Calculated properties

* ilmenite nickel titanate, neutral oxygen-site vacancy (V(O)), oxygen-rich environment: r2SCAN+U E_f 5.7 eV
* Sr₃Au₈Ge₃ (space group Pnnm), neutral gold-site vacancy (V(Au)), 4g position, fractional coordinates 0.19, 0.5, 0, Au-rich chemical potential: DFT-r2SCAN E_f 0.7 eV